Computed values

NaTaOCl4 [C2/m], sheet, 1 layer; rev-vdW-DF2; E_f: -1.90 eV per atom
bcc chromium metal(311) slab, 3.8 Å thick film; HLE17; theoretical bandgap: 0.00 eV; vs experiment: bulk Cr (bcc, Im-3m): band gap 0 eV (a metal, no gap)
Na₂ZrSe₃ (sodium zirconium selenide) [C2/m, #12], Mg-for-Na substitution (site 1 of 3), site fraction 1/12; GGA-PBEsol (remark: doubtful); total spin moment ms of the cell: 0.240 μB; largest single-site spin moment (m_max): 0.030 μB
Ti-W compound TiW₂ [I4/mmm, #139]; LDA; electronic DOS in a window of about ±0.2 eV centered on the Fermi energy: 0.960 states/eV per atom; mean Fermi velocity ⟨vF⟩: 4.323 10⁵ m/s
Rh₃NiB₂ (rhodium nickel boride) [C2/m, #12]; r²SCAN; E_f: -0.30 eV per atom
Be4CdZn3Te8 [P3m1], neutral Te vacancy (site 6 of 8), 48-atom cell; HSE; theoretical maximum bandgap in the neighbourhood of the Fermi energy: 1.971 eV; theoretical E_gap (HOMO-LUMO): 1.971 eV
Mg₃Y₃RhAgCu [P3, #143], neutral Mg vacancy, 27 atoms per supercell; optPBE-vdW; electronic DOS in a window of about ±0.4 eV centered on the Fermi energy: 0.765 states/eV per atom
antifluorite Mg2Ge [Fm-3m], Ga substituting for Mg, 1 in 32; DSH (remark: doubtful); total spin moment ms of the cell: 1 μB
Zr-Ga-Sn compound Zr₅GaSn₃ [P6₃/mcm, #193], Ta-for-Zr substitution (8-fold site), site fraction 1/20; PET-OMAD-S (machine-learned potential); ΔE_sub: 1.03 eV
In3GaAs3Sb [P1], neutral As interstitial, 32-atom cell; LDA; theoretical E_gap (HOMO-LUMO): 0.000 eV
Zr₂Fe₃Si (zirconium iron silicide) [P6₃/mmc, #194], (10-10) slab, 12.8 Å thick film; N12; E_vac − EF: 3.52 eV
CdGaAsS(11-20) slab [R3m, #160], 4.0 Å thick film; GGA-PBEsol; surface energy: 0.44 J/m²